Computed values

α-Al2O3 (R-3c), C on Al's site next to a vacancy of Al, charge +2, spin 2, about C1 symmetry, nucleus: O with 3 Al at 1.89 to 1.98 Å, with the most spin, mean of 2 alike by PBEsol on HSE06 geometries (remark: the ground state is unsure) => a_iso(¹⁷O) -6.50 MHz, electron–nuclear dipolar coupling constant T for ¹⁷O (A∥ = A_iso + 2T) -22.0 MHz, e²qQ/h for ¹⁷O -7.91 MHz, Voronoi atomic spin population ρ 0.593 electrons
ordered Hf0.5Zr0.5O2 (#7), pair made of an oxygen-site vacancy and a substitutional carbon impurity at the oxygen site, polar orthorhombic phase, Hf and Zr in alternate (001) planes, charge +3, spin 1/2, on the O site with 1 Hf and 2 Zr at a mean 2.11 Å and the O site with 2 Hf and 1 Zr at a mean 2.11 Å, about C1 symmetry, nucleus: O with 2 Hf at 2.11 to 2.26 Å and 2 Zr at 2.15 to 2.29 Å, 2.64 Å from the atom with the most spin by PBEsol on HSE06 geometries => a_iso(¹⁷O) -11.0 MHz, electron–nuclear dipolar coupling constant T for ¹⁷O (A∥ = A_iso + 2T) -3.48 MHz, e²qQ/h for ¹⁷O -1.20 MHz, Voronoi atomic spin population ρ 0.025 electrons